Computed values

| formula | system | functional | remark | result |
|---|---|---|---|---|
| interstitial H near the interface of amorphous Al2O3 on amorphous In3GaZn2O8 | 5.8 Å into the amorphous Al2O3 from interface 1, bonded to 1 O at charge +1, bonded to 2 Al at charge -1 | r2SCAN | one site in one model; a metastable level in HSE06; its depth differs with its charge; the same calculation in HSE06 missed its lab check | Fermi level above the amorphous In₃GaZn₂O₈ VBM at which charge states 0 and -1 have equal formation energy 1.10 eV |
| a-HfO₂/a-In₃GaZn₂O₈ interface with a nearby oxygen vacancy | site in the amorphous In₃GaZn₂O₈ film, 5.5 Å off interface 2, bonds to 1 gallium, 1 indium and 1 zinc | HISS | one site in one model; the glass itself may hold the carrier; a nearby site is lower; a lower state of another sort isn't counted; not converged with the cell's size; a lower structure may be missing; the same calculation in HSE06 missed its lab check | Fermi level above the amorphous In₃GaZn₂O₈ VBM at which charge states +2 and 0 have equal formation energy 3.10 eV |